DFT results

monoclinic Na3SbO4 [P2/c] by r2SCANh, of the electrons alone, at long wavelengths → birefringence 0.116, refractive index 1.703
wurtz-kesterite ZnAg2SiS4 by HSE06, of the electrons alone, at long wavelengths → birefringence 0.051, refractive index 2.317
orthorhombic Ca2Sb2O7 [Imma] by r2SCAN, of the electrons alone, at long wavelengths → birefringence 0.018, refractive index 1.910
orthorhombic CdMg2S3 [Cmc2_1] by r2SCAN, of the electrons alone, at long wavelengths → birefringence 0.023, refractive index 2.056
triclinic Ti6SrO13 [P-1] by r2SCANh, of the electrons alone, at long wavelengths → birefringence 0.088, refractive index 2.280
zircon-type ScAsO4 by r2SCAN, of the electrons alone, at long wavelengths → birefringence 0.144, refractive index 1.960
monoclinic Zn2Li3SbO6 [C2/m] by HSE06, of the electrons alone, at long wavelengths → birefringence 0.140, refractive index 1.854
Ba2CaTeO6 [Fm-3m] by r2SCANh, of the electrons alone, at long wavelengths → birefringence 0.000, refractive index 1.885
orthorhombic Mo2MgO5 [Cmcm] by HSE06, on the structure from r2SCAN+U, of the electrons alone, at long wavelengths → birefringence 0.270, refractive index 2.182
Ga3BN4 [Pmn21] by r2SCAN, of the electrons alone, at long wavelengths → birefringence 0.030, refractive index 2.312
AlN by r2SCAN, of the electrons alone, at long wavelengths → birefringence 0.047, refractive index 2.050; vs measured: refractive index = 2.15 (at 413.3 nm)
triclinic Ti12Li2O25 [P1] by HSE06, of the electrons alone, at long wavelengths → birefringence 0.214, refractive index 2.095
tetragonal Zn2CdMgTe4 [I-42m] by HSEsol, of the electrons alone, at long wavelengths → birefringence 0.002, refractive index 2.588
Li2PbHfF8 [I-4] by PBE0, of the electrons alone, at long wavelengths → birefringence 0.046, refractive index 1.557
monoclinic V4Ba3O13 [C2/c] by r2SCANh, of the electrons alone, at long wavelengths → birefringence 0.048, refractive index 1.790
YCr(BO3)2 [R-3] by HSE06, on the structure from r2SCAN+U, of the electrons alone, at long wavelengths → birefringence 0.105, refractive index 1.867
rhombohedral GaS [R-3m] by r2SCAN, of the electrons alone, at long wavelengths → birefringence 0.302, refractive index 2.412; vs measured: GaS (P63/mmc): refractive index = 2.715 (at 633 nm)
YInO3 [P63cm] by r2SCAN, of the electrons alone, at long wavelengths → birefringence 0.028, refractive index 2.013
melilite CoSr2Ge2O7 by HSE06, on the structure from r2SCAN+U, of the electrons alone, at long wavelengths → birefringence 0.013, refractive index 1.726
tetragonal Tl2SeBr2Cl4 [I4/m] by HSEsol, of the electrons alone, at long wavelengths → birefringence 0.083, refractive index 2.160
Li2SnTeO6 [Pnn2] by HSEsol, of the electrons alone, at long wavelengths → birefringence 0.116, refractive index 1.837
rhombohedral NbLi7O6 [R3] by r2SCANh, of the electrons alone, at long wavelengths → birefringence 0.042, refractive index 1.810
orthorhombic Ga3LaBaO7 [Cmm2] by r2SCAN, of the electrons alone, at long wavelengths → birefringence 0.032, refractive index 1.861
chalcopyrite AlCuTe2 by HSEsol, of the electrons alone, at long wavelengths → birefringence 0.005, refractive index 2.799; vs measured: refractive index = 3.3 (chalcopyrite)